Crystal & Case & Theory & Remark & Result \\
\hline
Ag_Ta in a-Ni$_{50}$Ta$_{50}$ & arithmetic mean over sites & DFT (r2SCAN) & not checked against measurements; a learned potential made the glass; only 2 sites gave a value & substitutional formation energy referenced to bulk Ag and bulk Ta 0.91 eV \\
pristine Ir(111) & band of the Al-Cl stretch of Cl bonded to Al (one mode per cell) at the reacting site after the step AlCl3 → AlCl2* + Cl*, simulation cell of 1.0 nm² & DFT-PBEsol & the product may have lower forms & bond length averaged over the stretching bonds 2.097 Å \\
β-Si$_3$N$_4$ & B incorporated on the Si sublattice adjacent to antisite Si on the N sublattice, charge +1, spin 1/2, on the N site with 3 Si at a mean 1.73 Å, about C1 symmetry, nucleus: Si with 1 N at 1.94 Å, 1 B at 2.17 Å and 2 Si at 2.21 Å, part of the defect and with the most spin & DD-PBE0 on HSE06 geometries & - & local spin population from Voronoi analysis 0.348 electrons \\
SiO$_2$/Si$_{0.75}$Ge$_{0.25}$(001) strained to Si & Si atom (bonded to 2 Si at 2.31 to 2.34 Å and 1 Ge at 2.44 Å; 0.0 Å from the defect's centre; 0.7 Å into the Si0.75Ge0.25 from the interface) at a Si dangling bond (backed by two Si and one Ge, a centre of the Pb family) (charge -1; 0.7 Å into the Si0.75Ge0.25 from the interface) in a stack & PBEsol ΔSCF on HSE06 geometries & atoms' shifts narrowly missed their lab check; one small model of the interface; the alloy is an ordered stand-in; the frozen core made Si's shifts 12% too large in test molecules & shift in the silicon 2p core-electron binding energy from its mean inside the pristine Si$_{0.75}$Ge$_{0.25}$ -1.26 eV; initial-state term of the Si 2p XPS chemical shift, measured from the mean peak position within the Si$_{0.75}$Ge$_{0.25}$ layer of the defect-free model -1.33 eV; core-hole relaxation part of the Si 2p chemical shift with respect to the mean line inside the defect-free Si$_{0.75}$Ge$_{0.25}$ 0.07 eV \\